DFT results

| Compound | Symmetry | Case | Functional | Remark | Result |
|---|---|---|---|---|---|
| Ti3C2Si MAX phase | - | Zn atom occupying a Ti lattice site (6-fold site), 1 of 24 replaced | LDA | - | N(E) within ~0.4 eV of EF 0.296 states/eV per atom |
| orthorhombic Ag2Cu7Al3 | Imm2 | - | PBEsol | - | formation enthalpy -0.1 eV/atom |
| Hf2Zr3Se10 | C2/m | - | HSE06+D3 | - | a-axis lattice constant 23.26 angstrom; b 3.759 angstrom; c-axis lattice parameter 9.075 angstrom; calculated density 6.101 g/cm3; avg. NN distance rNN 2.669 angstrom; cell angle beta (conventional cell) 103.0 ° |
| tetragonal AgZn2AlSe4 (100) | I-42m | thickness t = 11.5 Å | r²SCAN+SOC | doubtful: it includes the strain energy of another functional's geometry | γ_surf 0.6 J/m² |
| hexagonal RbAlPH (11-20) | P6_3mc | thickness t = 9.9 Å | r²SCAN+rVV10 | doubtful: it includes the strain energy of another functional's geometry | γ_surf 0.6 J/m² |
| beta-silver gallium oxide (100) | - | thickness t = 8.2 Å | r²SCAN+rVV10 | - | ionisation energy 5.7 eV |
| rhombohedral La2CoCuO6 | R-3 | neutral Co-on-Cu antisite, supercell of 40 atoms | HSEsol | doubtful | total spin magnetic moment of the cell 8 Bohr magnetons; largest single-site spin moment (m_max) 1.949 Bohr magnetons |
| monoclinic Fe8Co2Si | C2/m | - | PET-OMat-S (machine-learned potential) | - | Hill shear modulus 82.49 GPa; Hill Young's modulus EH 211.4 GPa; Poisson's ratio (Hill) 0.281; longitudinal sound velocity vl (polycrystalline) 5.861 km/s; speed of sound (shear waves, polycrystal) 3.233 km/s; Debye temperature ΘD from the average sound velocity 477.5 K |